Calculated properties

monoclinic TiNb$_{2}$N$_{3}$ in C2/c, No. 15
functional: DFT-PBE
V/N: 10.4 Å³ per atom

Li4AgInSi2 in R-3m, on the lattice of Li4AgInGe2
functional: DFT-PBEsol
electronic DOS in a window of about ±0.2 eV centered on the Fermi energy: 0.332 states/eV per atom

rhombohedral ordered Sc$_{0.5}$Al$_{0.5}$BN$_{2}$ in R3m, No. 160
functional: DFT-PBE
calculated energy band gap: 2.33 eV

trigonal SrZn$_{2}$As$_{2}$ in P$\bar{3}$m1, No. 164
functional: MACE-MPA-0 (machine-learned potential)
V/N: 23.0 Å³ per atom